Computed values

Task: estimate the r2SCAN+rVV10 result for a (01-12)-oriented surface of HgBaO2 (space group R-3m, #166).
Answer: ionization energy 4.6 eV

Q: What does r2SCAN+rVV10 give for skutterudite Ir2Sn3Te3 (space group R-3, #148)?
A: The calculated least direct gap is 0.79 eV and the calculated band gap with spin-orbit coupling is 0.79 eV.

Task: estimate the r2SCAN result for HfRhP (space group Pnma).
Answer: magnetic moment 0.0 μB per atom

Q: What does Boltzmann equation in r2SCAN+U give for β-Cu2V2O7 (space group C2/c)?
A: The share of the lattice thermal conductivity that is tunnelling between modes at 300 K by the Boltzmann equation in r2SCAN+U is 31.00 % and the mean width of the phonons, as a share of their frequency, in r2SCAN+U at 300 K is 5.3 %.

Task: estimate the r2SCAN result for a (112)-oriented surface of Ga7AgBa2 (space group P-4m2, #115).
Answer: surface energy 0.7 J/m²

Task: estimate the anisotropic Eliashberg theory in r2SCAN result for Ru3ZrC (space group Pm-3m, #221).
Answer: superconducting temperature by anisotropic Eliashberg theory in r2SCAN 0.0 K

Task: estimate the HSE06 result for Sc2Zn2O5 (space group R3m, #160).
Answer: calculated band gap 4.2 eV

Task: estimate the HSE06 result for Ag2TeO3 (space group P2_1/c, #14).
Answer: magnetic moment 0.0 μB per atom

Task: estimate the r2SCAN+rVV10 result for YNa2RbI6 (space group C2, #5).
Answer: formation energy -1.5 eV per atom

Task: estimate the r2SCAN+rVV10 result for BiSn2Ba2 (space group Cmmm, #65).
Answer: formation energy -0.8 eV per atom

Task: estimate the r2SCAN+rVV10 result for Sc2PbTe4 (space group C2/m, #12).
Answer: lattice thermal conductivity in its best direction at 300 K by the Boltzmann equation in r2SCAN 1.68 W/(m K)

Task: estimate the HSE06 result for AlSiCN (space group Pmn2_1, #31).
Answer: calculated least direct gap 4.78 eV